First-principles data

Task: estimate the DFT-r2SCAN result for Cu2Au6Ge [C2/m].
Answer: main component Vzz of the EFG tensor at Cu -0.66 ×10²¹ V/m², copper electric field gradient (EFG) asymmetry parameter 0.26, size of the Cu NMR quadrupolar coupling CQ 3.53 MHz, highest nuclear quadrupole resonance frequency of copper 1.78 MHz, main component Vzz of the EFG tensor at Ge 4.41 ×10²¹ V/m² and germanium electric field gradient (EFG) asymmetry parameter 0.39

Task: estimate the r2SCAN+U result for CuHgPuO₅ [C2/c].
Answer: main component Vzz of the EFG tensor at Cu -20.8 ×10²¹ V/m², copper electric field gradient (EFG) asymmetry parameter 0.02, size of the Cu NMR quadrupolar coupling CQ 110 MHz and highest nuclear quadrupole resonance frequency of copper 55.2 MHz